Simulation summary

According to r²SCAN, intermetallic V2FePd6 (space group Fmmm) has a Bader volume averaged over V sites of 10.2 Å³, a Bader volume averaged over Fe sites of 11.2 Å³ and a Bader volume averaged over Pd sites of 16.3 Å³. At the r²SCAN level, intermetallic La4IrPt3 (space group Pmm2) shows a Bader volume averaged over La sites of 21.5 Å³, a Bader volume averaged over Ir sites of 28.1 Å³ and a Bader volume averaged over Pt sites of 28.4 Å³. According to r2SCAN+rVV10, C10H10Ag3N3O12S2 (space group Pc) has a Bader volume averaged over Ag sites of 19.4 Å³, a Bader volume averaged over C sites of 9.6 Å³, a Bader volume averaged over O sites of 15.2 Å³, a Bader volume averaged over N sites of 11.1 Å³, a Bader volume averaged over H sites of 4.0 Å³ and a Bader volume averaged over S sites of 5.0 Å³. At the r²SCAN level, strontium titanium tin oxide (Sr2TiSnO6) (space group Fm-3m) shows a Bader volume averaged over Sr sites of 16.1 Å³, a Bader volume averaged over Ti sites of 6.6 Å³, a Bader volume averaged over Sn sites of 9.2 Å³ and a Bader volume averaged over O sites of 13.1 Å³.